1. orthorhombic MgAgPdZn in Pmmm: GGA-PBEsol (remark: doubtful: the cell and its end members may not have kept one structure) alloy formation enthalpy from the P4/mmm parent compounds MgAg2Zn and MgPd2Zn 21.35 meV/atom
2. CrCo2Ge Heusler alloy, (110) slab, 8.0 Å thick layer: PBEsol+DMFT computed E_gap 0.00 eV
3. monoclinic Ba2AlTe4 in P21/m, neutral Te vacancy (V_{Te}) (site 3 of 3), 28-atom supercell, referenced to the pure elements: GGA-PBEsol (remark: doubtful: the k-mesh, or the interpolation on it, may be too coarse) energy of formation 1.03 eV
4. tetragonal CaMgAg5 in I-4m2: r²SCAN cell volume per atom 19.8 A^3/atom
5. Li3MnO4 in Pmn21: optB88-vdW maximum atom-resolved spin moment 1.572 μ_B
6. tetragonal RuIrO4 in I41md: HSE (remark: doubtful: it includes the strain energy of another functional's geometry) formation energy -0.88 eV atom⁻¹
7. hexagonal MgYbGa4 in P-6m2, (11-20) slab, 8.7 Å thick layer: r²SCAN E_vac − E_F 4.03 eV
8. monoclinic Pt7Ag5 in P2/m, Pd atom occupying an Ag lattice site (Pd_{Ag}) (next to 5 Ag and 7 Pt), on 1 of 10 sublattice sites: MACE-MPA-0 (machine-learned potential) substitutional energy -0.13 eV
9. tetragonal Al3PAs2 in I-4m2, (100) slab, 4.0 Å thick layer: BLYP E_vac − E_CBM 3.15 eV
10. monoclinic Cu2ZrS3 in Cm: r²SCAN density 4.928 g/cc, average distance from each atom to its closest neighbor 2.317 Å, mean interatomic distance between zirconium and its 4 nearest neighbouring atoms 2.553 Å
11. IrCoPtAl in P4mm: r²SCAN lattice parameter a 2.803 Å, length of lattice vector c 6.901 Å, density 14.50 g/cc, average distance from each atom to its closest neighbor 2.596 Å, shortest interatomic contact 2.578 Å
12. rhombohedral RbLi2SbBr6 in R-3, Sn atom occupying a Sb lattice site (Sn_{Sb}), on 1 of 4 sublattice sites: GGA-PBEsol total spin moment per cell 1 μ_B, maximum atom-resolved spin moment 0.254 μ_B
13. hexagonal Y2Zn6Ge3 in P-62m: HSE density of electronic states g(E) within roughly 0.4 eV on either side of the Fermi level 0.137 states/eV per atom
14. rhombohedral GeSiC2 in R3m, neutral Si vacancy (V_{Si}), 28-atom simulation cell: HSEsol computed largest spacing between adjacent energy levels near the Fermi level 0.709 eV, computed gap between the highest occupied and lowest unoccupied levels 0.357 eV
15. trigonal ScAl5N6 in P3m1, Si atom occupying an Al lattice site (Si_{Al}) (site 1 of 5), on 1 of 20 sublattice sites: HSE lattice parameter a 3.147 Å, length of lattice vector c 15.35 Å, mean distance between the dopant and its 4 nearest neighbours 1.780 Å, relative variation of the volume per atom -0.195 %
16. tetragonal TiAu8 in I4/mmm, Pd atom occupying an Au lattice site (Pd_{Au}) (next to 11 Au and 1 Ti), on 1 of 24 sublattice sites: GGA-PBEsol density of electronic states g(E) within roughly 0.4 eV on either side of the Fermi level 0.707 states/eV per atom